transition-state theory on optB88-vdW//r2SCAN+rVV10 predicts that the reaction Si-[C3H9Si]* + Hf(NMe2)4 → Si-Hf(NMe2)3* + [C3H9Si]NMe2* (Hf(NMe2)4 = tetrakis(dimethylamido)hafnium) at a full inhibitor layer of (dimethylamino)trimethylsilane (bound by SiMe3(NMe2) → SiC3H9* + C2H6N*; 1.3 per nm²) on clean C54-TiSi2(001) (lateral cell area 1.57 nm², under 10 Pa of gas) (remark: not checked against measurements; the slab has a lower form; with estimated vibrations) has a log10(k/s⁻¹) from the adsorbed state at 250 °C of -9.3.
transition-state theory on ωB97M-V//r2SCAN+rVV10 predicts that the reaction O-[C6H15Si]* + Hf(NMe2)4 → O-Hf(NMe2)3* + [C6H15Si]NMe2 (Hf(NMe2)4 = tetrakis(dimethylamido)hafnium) at a full inhibitor layer of butyl(dimethylamino)dimethylsilane (bound by SiMe2(nBu)(NMe2) + H* → SiC6H15* + C2H7N; 2.5 per nm²) on amorphous HfO2 with 6.7 OH per nm² (1.19 nm² cell, gas at 10 Pa) (remark: not checked against measurements; from a constrained structure, not a true saddle; one patch of a glass that a learned potential made; with estimated vibrations) has a log10(k/s⁻¹) from the adsorbed state at 250 °C of -32.0.
transition-state theory on rev-vdW-DF2//r2SCAN+rVV10 predicts that the reaction AlH3(NMe3) → AlH2(NMe3)* + H* (AlH3(NMe3) = trihydrido(trimethylamine)aluminium) on clean TiN(100) (lateral cell area 1.16 nm², under 10 Pa of gas) (remark: this method missed its lab check on sticking probabilities; its electronic state is in doubt; with estimated vibrations) has a log10(k/s⁻¹) from the adsorbed state at 250 °C of 0.8.
transition-state theory on rev-vdW-DF2//r2SCAN+rVV10 predicts that the reaction Hf(NMe2)4 → Hf(NMe2)3* + NMe2* (Hf(NMe2)4 = tetrakis(dimethylamido)hafnium) at a full inhibitor layer of hexanethiol (bound by HexSH → C6H13S* + ½ H2; 6.1 per nm²) on bare (110) face of tungsten (lateral cell area 1.48 nm², under 10 Pa of gas) (remark: not checked against measurements; from a constrained structure, not a true saddle; the inhibitors move aside, over an unknown barrier; with estimated vibrations) has a log10(k/s⁻¹) from the adsorbed state at 250 °C of -119.8.
transition-state theory on optB88-vdW//r2SCAN+rVV10 gives the reaction [C3H4F3S]* + Hf(NMe2)4 → NMe2* + [C3H4F3S]Hf(NMe2)3 (Hf(NMe2)4 = tetrakis(dimethylamido)hafnium) at a full inhibitor layer of CF3C2H4SH (bound by CF3C2H4SH → C3H4SF3* + ½ H2; 5.7 per nm²) on bare (0001) face of ruthenium (lateral cell area 1.57 nm², under 10 Pa of gas) (remark: not checked against measurements; a surface atom is drawn up, over an unknown barrier; an inhibitor lifts off the surface, over an unknown barrier; from a constrained structure, not a true saddle; with estimated vibrations) a log10(k/s⁻¹) from the adsorbed state at 250 °C of -65.8.
transition-state theory on rev-vdW-DF2//r2SCAN+rVV10 predicts that the reaction [C4H9S]* + HfI4 → I* + [C4H9S]HfI3 at a full inhibitor layer of butanethiol (bound by BuSH → C4H9S* + ½ H2; 6.1 per nm²), less one molecule per cell, on bare Cu(111) (1.48 nm² cell, gas at 10 Pa) (remark: not checked against measurements; from a constrained structure, not a true saddle; with estimated vibrations) has a log10(k/s⁻¹) from the adsorbed state at 250 °C of -3.1 and a log10 of the fraction of impinging molecules that react at 250 °C of -16.6.
transition-state theory on rev-vdW-DF2//r2SCAN+rVV10 gives the reaction SnCl4 → SnCl3* + Cl* on H/Si(100)-(2×1) at one H per dimer atom (lateral cell area 1.18 nm², under 10 Pa of gas) (remark: this method missed its lab check on sticking probabilities; an approximate top, which may be no true saddle; with estimated vibrations) a log10(k/s⁻¹) from the adsorbed state at 250 °C of 2.1.
transition-state theory on rev-vdW-DF2//r2SCAN+rVV10 gives the reaction MoOF3* + H2 → MoHF3(OH)* on wurtzite CoO(0001) with 5.7 bridging OH per nm² (a model of cobalt's native oxide), carrying the product of MoOF4 → MoOF3* + F* (1.40 nm² cell, gas at 10 Pa) (remark: not checked against measurements; the precursor's own reaction is doubtful; this method nearly closes the oxide's gap; with estimated vibrations) a log10(k/s⁻¹) from the adsorbed state at 250 °C of -3.0.
transition-state theory on optB88-vdW//r2SCAN+rVV10 gives the reaction O-[C3H9Si]* + Ru(EtCp)2 → O-Ru(EtCp)* + [C3H9Si]EtCp (Ru(EtCp)2 = bis(ethylcyclopentadienyl)ruthenium) at a full inhibitor layer of (dimethylamino)trimethylsilane (bound by SiMe3(NMe2) + H* → SiC3H9* + C2H7N; 2.8 per nm²), less one molecule per cell, on hydroxylated w-ZnO(0001) with 5.6 bridging OH nm⁻² (lateral cell area 1.44 nm², under 10 Pa of gas) (remark: not checked against measurements; from a constrained structure, not a true saddle; the polar slab has an unscreened field; with estimated vibrations) a log10(k/s⁻¹) from the adsorbed state at 250 °C of -33.5.
transition-state theory on r2SCAN+rVV10 gives the reaction MoF6 → MoF5* + F* at a full inhibitor layer of ethanol (bound by EtOH + OH* → C2H5O* + H2O; 5.4 per nm²) on amorphous Al2O3 with 7.2 OH per nm² (1.11 nm² cell, gas at 10 Pa) (remark: not checked against measurements; one patch of a glass that a learned potential made; the slab has a lower form; with estimated vibrations) a log10(k/s⁻¹) from the adsorbed state at 400 °C of 6.2.
transition-state theory on rev-vdW-DF2//r2SCAN+rVV10 predicts that the reaction O-[C3H9Si]* + Co(iPr-amd)2 → O-Co(iPr-amd)* + [C3H9Si]iPr-amd (Co(iPr-amd)2 = bis(N,N'-diisopropylacetamidinato)cobalt) at a full inhibitor layer of (dimethylamino)trimethylsilane (bound by SiMe3(NMe2) + H* → SiC3H9* + C2H7N; 2.8 per nm²) on amorphous SiO2 surface bearing 4.1 OH groups per nm² (lateral cell area 1.45 nm², under 10 Pa of gas) (remark: not checked against measurements; a higher saddle may lie on the way; from a constrained structure, not a true saddle; one patch of a glass that a learned potential made; the slab has a lower form; with estimated vibrations) has a log10(k/s⁻¹) from the adsorbed state at 250 °C of -22.1.
transition-state theory on optB88-vdW//r2SCAN+rVV10 predicts that the reaction RuCpEt(CO)2 → Ru(C5H5)(CO)2* + Et* (RuCpEt(CO)2 = dicarbonyl(cyclopentadienyl)(ethyl)ruthenium) on Ru(0001) surface covered by disordered RuO2 with 3.8 OH/nm² (Ru native-oxide model) (lateral cell area 1.57 nm², under 10 Pa of gas) (remark: r2SCAN+rVV10 missed its lab check on sticking probabilities; its electronic state is in doubt; one patch of a glass that a learned potential made; with estimated vibrations) has a log10(k/s⁻¹) from the adsorbed state at 250 °C of 5.4.
transition-state theory on rev-vdW-DF2//r2SCAN+rVV10 predicts that the reaction Ru(EtCp)2 → Ru(EtCp)* + EtCp* (Ru(EtCp)2 = bis(ethylcyclopentadienyl)ruthenium) on clean TiC(100) (lateral cell area 1.21 nm², under 10 Pa of gas) (remark: this method missed its lab check on sticking probabilities; a structure isn't fully relaxed; crowded by its periodic images; with estimated vibrations) has a log10(k/s⁻¹) from the adsorbed state at 250 °C of -7.1.
transition-state theory on optB88-vdW//r2SCAN+rVV10 gives the reaction Mo(CO)6 → Mo(CO)6* (between the inhibitors) at a full inhibitor layer of trimethylamine (bound by NMe3 → C3H8N* + ½ H2; 3.3 per nm²) on bare (110) face of molybdenum (lateral cell area 1.54 nm², under 10 Pa of gas) (remark: not checked against measurements; from a constrained structure, not a true saddle; the top may be a constrained point on the way into the layer; the top may be too high; with estimated vibrations) a log10(k/s⁻¹) from the adsorbed state at 250 °C of 5.9.
transition-state theory on optB88-vdW//r2SCAN+rVV10 gives the reaction O-H* + Ru(dmbd)(CO)3 → O-Ru(CO)3(dmbd·H)* (Ru(dmbd)(CO)3 = tricarbonyl(2,3-dimethylbutadiene)ruthenium) on amorphous Si2N2O with surface coverages of 1.7 nm⁻² for NH2, 3.4 nm⁻² for OH and 3.4 nm⁻² for NH (lateral cell area 1.18 nm², under 10 Pa of gas) (remark: r2SCAN+rVV10 missed its lab check on sticking probabilities; its edge-sharing tetrahedra may be unusually reactive; one patch of a glass that a learned potential made; the slab has a lower form; with estimated vibrations) a log10(k/s⁻¹) from the adsorbed state at 250 °C of -6.6.
transition-state theory on optB88-vdW//r2SCAN+rVV10 gives the reaction Ru(dmpd)2 → Ru(dmpd)* + dmpd* (Ru(dmpd)2 = bis(2,4-dimethylpentadienyl)ruthenium) on bare (111) face of platinum (lateral cell area 1.07 nm², under 10 Pa of gas) (remark: r2SCAN+rVV10 missed its lab check on sticking probabilities; a higher saddle may lie on the way; an unconfirmed saddle; its electronic state is in doubt; the adsorbed molecule has a nearly broken bond; with estimated vibrations) a log10(k/s⁻¹) from the adsorbed state at 250 °C of 0.3.
transition-state theory on rev-vdW-DF2//r2SCAN+rVV10 predicts that the reaction Ru(tmm)(CO)3 → Ru(tmm)(CO)2* + CO (Ru(tmm)(CO)3 = tricarbonyl(trimethylenemethane)ruthenium) at a full inhibitor layer of butanethiol (bound by BuSH + OH* → C4H9S* + H2O; 5.8 per nm²) on hexagonal-phase La2O3(0001) hydroxylated to 10.0 OH groups/nm² (lateral cell area 1.20 nm², under 10 Pa of gas) (remark: not checked against measurements; from a constrained structure, not a true saddle; the slab has a lower form; the surface has many forms, and lower ones may exist; with estimated vibrations) has a log10(k/s⁻¹) from the adsorbed state at 250 °C of -68.5.
transition-state theory on rev-vdW-DF2//r2SCAN+rVV10 predicts that the reaction Mo(CO)3(cht·H)* + H2 → Mo(CO)2(cht·H)(H2)* + CO on amorphous WO3 with 4.1 OH per nm² (a model of tungsten's native oxide), carrying the product of O-H* + Mo(cht)(CO)3 → O-Mo(CO)3(cht·H)* (lateral cell area 1.46 nm², under 10 Pa of gas) (remark: not checked against measurements; one patch of a glass that a learned potential made; the precursor's own reaction is doubtful; with estimated vibrations) has a log10(k/s⁻¹) from the adsorbed state at 250 °C of -2.3.
transition-state theory on optB88-vdW//r2SCAN+rVV10 predicts that the reaction Ge-H* + HfCl4 → Ge-HfCl3* + HCl on Ge(100)-(2×1), with one H on each dimer atom (1.28 nm² cell, gas at 10 Pa) (remark: r2SCAN+rVV10 missed its lab check on sticking probabilities; with estimated vibrations) has a log10(k/s⁻¹) from the adsorbed state at 250 °C of -0.7.
transition-state theory on optB88-vdW//r2SCAN+rVV10 predicts that the reaction MoOCl4 → MoOCl3* + Cl* on clean NiAl(110) (lateral cell area 0.92 nm², under 10 Pa of gas) (remark: r2SCAN+rVV10 missed its lab check on sticking probabilities) has a log10(k/s⁻¹) from the adsorbed state at 250 °C of 11.6.
transition-state theory on optB88-vdW//r2SCAN+rVV10 predicts that the reaction Ru(EtCp)2 → Ru(EtCp)* + EtCp* (Ru(EtCp)2 = bis(ethylcyclopentadienyl)ruthenium) at a full inhibitor layer of butanethiol (bound by BuSH → C4H9S* + H*; 4.4 per nm²) on clean NiSi(010) facet (space group No. 62 in the Pnma setting, shortest lattice vector b) (lateral cell area 1.13 nm², under 10 Pa of gas) (remark: not checked against measurements; a structure isn't fully relaxed; a surface atom is drawn up, over an unknown barrier; from a constrained structure, not a true saddle; other bonds change too; the inhibitors move aside, over an unknown barrier; the slab has a lower form; with estimated vibrations) has a log10(k/s⁻¹) from the adsorbed state at 250 °C of -46.9.
transition-state theory on HSE06-D3(BJ)//r2SCAN+rVV10 predicts that the reaction O-[C4H12NSi]* + Ru(EtCp)2 → O-Ru(EtCp)* + [C4H12NSi]EtCp (Ru(EtCp)2 = bis(ethylcyclopentadienyl)ruthenium) at a full inhibitor layer of bis(dimethylamino)dimethylsilane (bound by SiMe2(NMe2)2 + H* → SiC4H12N* + C2H7N; 2.0 per nm²) on amorphous MoO3 with an OH density of 4.1 nm⁻², as a model of native Mo oxide (lateral cell area 1.46 nm², under 10 Pa of gas) (remark: not checked against measurements; a structure isn't fully relaxed; from a constrained structure, not a true saddle; one patch of a glass that a learned potential made; with estimated vibrations) has a log10(k/s⁻¹) from the adsorbed state at 250 °C of -19.5.
transition-state theory on rev-vdW-DF2//r2SCAN+rVV10 predicts that the reaction Ru(dmpd)* + H2 → RuH(dmpd)* + H* (with that H on an atom that held the fragment) on β-Si3N4(0001) with 6.0 OH and 6.0 NH per nm², carrying the product of O-H* + Ru(dmpd)2 → O-Ru(dmpd)* + Hdmpd (1.50 nm² cell, gas at 10 Pa) (remark: not checked against measurements; the precursor's own reaction is doubtful; the slab has a lower form) has a log10(k/s⁻¹) from the adsorbed state at 250 °C of 7.4.
transition-state theory on optB88-vdW//r2SCAN+rVV10 predicts that the reaction MoO2Cl2 → MoO2Cl* + Cl* at a full inhibitor layer of butanethiol (bound by BuSH → C4H9S* + ½ H2; 7.0 per nm²), less one molecule per cell, on bare (111) face of rhodium (lateral cell area 0.99 nm², under 10 Pa of gas) (remark: not checked against measurements; its electronic state is in doubt; r2SCAN+rVV10's magnetism here may be an artefact; the reference layer relaxed to a lower form; with estimated vibrations) has a log10(k/s⁻¹) from the adsorbed state at 400 °C of -2.7.